Computed values

Crystal, Theory, Remark, Result
a-In-Zn-O (In:Zn = 1:3) containing an H_i defect, HSE06 (relaxed in HSE06), a learned potential made the glass; not checked against measurements; in r2SCAN it would probably ionise first at some sites; a larger cell would probably lower r2SCAN's barrier at some sites, "standard deviation over sites of the lowest single-hop migration barrier for H moving between metal atoms, charge state -1 0.36 eV"
a-In-Ga-O (In:Ga = 1:1) containing an H_i defect, DD-PBE0, a learned potential made the glass; not checked against measurements; in r2SCAN it would probably ionise first at some sites, "standard deviation over sites of the lowest single-hop migration barrier for H moving between metal atoms, charge state -1 0.28 eV"
interstitial H in a-InGaZnO₄ cooled at a rate of 3 K ps⁻¹, r2SCAN meta-GGA, a learned potential made the glass; not checked against measurements, "site-to-site spread (SD) of the lowest single-hop O–O proton transfer barrier, q = +1 0.22 eV"
H_i in a-In-Ga-Zn-O (In:Ga:Zn = 5:1:3), HISS, a learned potential made the glass; not checked against measurements, "site-to-site spread (SD) of the lowest single-hop O–O proton transfer barrier, q = +1 0.27 eV"
one H atom captured in an O vacancy in a-InGaZnO_x (In:Ga:Zn = 10:1:1), HISS, a learned potential made the glass; not checked against measurements; in r2SCAN it would probably ionise first at some sites, "site-to-site standard deviation of the minimum single-hop barrier from metal-bound H to a hydroxyl, q = +1 0.33 eV; standard deviation over sites of the lowest single-hop migration barrier for H moving between metal atoms, charge state +1 0.53 eV"
oxygen vacancy in amorphous gallium–zinc oxide (Ga:Zn atomic ratio 1:2), DD-PBE0, a learned potential made the glass; not checked against measurements; in r2SCAN it would probably ionise first at most sites; a larger cell would probably lower r2SCAN's barrier at some sites, "standard deviation over sites of the lowest single-hop vacancy migration barrier, charge 0 0.63 eV"
one H trapped in an O vacancy in amorphous Ga₂O₃, HISS, a learned potential made the glass; not checked against measurements, "site-to-site standard deviation of the minimum single-hop barrier from metal-bound H to a hydroxyl, q = +1 0.39 eV; standard deviation over sites of the lowest single-hop migration barrier for H moving between metal atoms, charge state +1 0.64 eV"
V_O-2H complex in a-InZnO with In:Zn = 5:1, DD-PBE0, a learned potential made the glass; not checked against measurements; a larger cell would probably lower r2SCAN's barrier at some sites, site-to-site spread (one standard deviation) of the lowest elementary-hop barrier from two metal-coordinated H to one metal-coordinated H plus a hydroxyl in the 0 charge state 0.22 eV